{"formula": "CuCdSi3As5", "sg": "Pca21, no. 29", "xc": "r2SCAN+rVV10", "formation energy per atom [eV per atom]": -0.12}
{"formula": "Ti5Co2AuC5", "sg": "Pmma, no. 51", "xc": "GGA-PBEsol", "formation energy per atom [eV per atom]": -0.63}
{"formula": "TeSe2", "sg": "Ama2, no. 40", "xc": "r2SCAN+rVV10", "formation energy per atom [eV per atom]": 0.04}
{"formula": "VCrH4", "sg": "P4/mmm, no. 123", "xc": "r²SCAN", "formation energy per atom [eV per atom]": -0.16}